DFT results

| Compound | Space group | System | Functional | Remark | Result |
|---|---|---|---|---|---|
| phi-AgIn2 | - | - | DFT-LDA | doubtful | density of states within about 0.4 eV of the Fermi level 0.344 states/eV per atom |
| LaGa2Si2 | P-3m1 | - | HSE06 hybrid DFT | - | density of states within about 0.4 eV of the Fermi level 0.281 states/eV per atom |
| CoPtNi6 | P-6m2 | - | GGA-PBEsol | - | density of states within about 0.4 eV of the Fermi level 1.487 states/eV per atom; spin polarisation near the Fermi level -66.28 %; largest spin moment on one atom 1.891 μB |
| Cu3Si | C2/m | - | HSE06 hybrid DFT | - | density of states within about 0.4 eV of the Fermi level 0.250 states/eV per atom |
| YbSb2O4Br | P4/mmm | - | GGA-PBEsol | - | density of states within about 0.4 eV of the Fermi level 0.288 states/eV per atom |
| Sr4TaTi3O12 | Im-3m | neutral Sr vacancy, simulation box of 40 atoms | r2SCAN meta-GGA | - | density of states within about 0.4 eV of the Fermi level 0.000 states/eV per atom |
| MgCuAs | P3m1 | - | GGA-PBEsol | doubtful: the average over energy may be far from the value at the Fermi level itself, and can even change the other way | density of states within about 0.4 eV of the Fermi level 0.153 states/eV per atom |
| SrAuZn2Sn | I4mm | - | r2SCAN meta-GGA | - | density of states within about 0.4 eV of the Fermi level 0.338 states/eV per atom |
| Hf2Ge | I4/mcm | - | HSEsol | - | density of states within about 0.4 eV of the Fermi level 0.291 states/eV per atom |
| CaAu2 | Imma | neutral interstitial H, simulation box of 24 atoms | r2SCAN meta-GGA | - | density of states within about 0.4 eV of the Fermi level 0.310 states/eV per atom |
| HfTi2In | P4/mmm | neutral Hf-on-In antisite, 32-atom cell | GGA-PBEsol | - | density of states within about 0.4 eV of the Fermi level 1.184 states/eV per atom |
| YPd2Sn | P63/mmc | - | HSEsol | - | density of states within about 0.4 eV of the Fermi level 0.380 states/eV per atom |